Simulation summary

At the PBE+D3 level, a N_O center in zincite (ZnO) (5.56% N-doped) shows a calculated largest E_g near the Fermi energy of 0.622 eV and a calculated energy gap between occupied and unoccupied states of 0.000 eV. As measured, undoped ZnO (P63mc) has a band gap of 3.2 eV (300 K).
According to HSE06, TiGeO₄ [Pnc2] has a calculated largest E_g near the Fermi energy of 4.016 eV and a calculated energy gap between occupied and unoccupied states of 4.016 eV.
According to HSE06, a V_Mo⁰ center in a sheet of MoW₂S₆ (molybdenum tungsten sulfide) (supercell of 36 atoms) (remark: doubtful) has a calculated largest E_g near the Fermi energy of 0.815 eV.
At the PBEsol level, a V_Al⁰ center in AlGaF₆ (aluminum gallium fluoride) [P4/mmm] (supercell of 32 atoms) shows a calculated largest E_g near the Fermi energy of 5.027 eV and a calculated energy gap between occupied and unoccupied states of 0.105 eV.
According to r2SCAN+D3(BJ)-ATM, a Ca_Y center (site 1 of 3) in LaY₃O₆ (lanthanum yttrium oxide) [P3m1] (substitution level 1/12) has a calculated largest E_g near the Fermi energy of 4.515 eV and a calculated energy gap between occupied and unoccupied states of 0.081 eV.
At the PBEsol level, a V_Hf⁰ center in a sheet of HfZrSe₄ (hafnium zirconium selenide) (supercell of 36 atoms) (remark: doubtful: the moment doesn't fit the electron count, so bands are partly filled on this k-mesh) shows a calculated largest E_g near the Fermi energy of 0.501 eV and a calculated energy gap between occupied and unoccupied states of 0.000 eV.
According to PBE, a V_O⁰ center (site 8 of 8) in Hf₂ZrTiO₈ (hafnium zirconium titanium oxide) [Pmm2] (supercell of 24 atoms) has a calculated largest E_g near the Fermi energy of 2.358 eV and a calculated energy gap between occupied and unoccupied states of 0.000 eV.
According to PBE0+D4, In₂Ga₂SSe₃ [P3m1] has a calculated largest E_g near the Fermi energy of 1.828 eV and a calculated energy gap between occupied and unoccupied states of 1.828 eV.
At the PBE0@PBE level, Ga₈Se₇S [P3m1] shows a calculated largest E_g near the Fermi energy of 2.166 eV and a calculated energy gap between occupied and unoccupied states of 2.166 eV.
According to rSCAN, GaAlPAs [R3m] has a calculated largest E_g near the Fermi energy of 1.647 eV and a calculated energy gap between occupied and unoccupied states of 1.647 eV.
At the HSE06 level, a Sc_In⁰ center (site 2 of 2) in ScInN₂ (scandium indium nitride) [P2/m] (supercell of 24 atoms) shows a calculated largest E_g near the Fermi energy of 2.420 eV and a calculated energy gap between occupied and unoccupied states of 2.420 eV.
At the PBE+D3 level, a V_O⁰ center (site 1 of 7) in Mg₃Zn₄O₇ (magnesium zinc oxide) [R3m] (supercell of 42 atoms) shows a calculated largest E_g near the Fermi energy of 0.957 eV and a calculated energy gap between occupied and unoccupied states of 0.957 eV.